| compound | symmetry | system | theory | longest distance from Ti to its first shell of neighbours [Å] | strain normal to the (001) plane [%] |
|---|---|---|---|---|---|
| Hf4TiAl3 | Fmmm | +3% biaxial strain in the (001) plane | r2SCAN meta-GGA | 3.170 | -2.943 |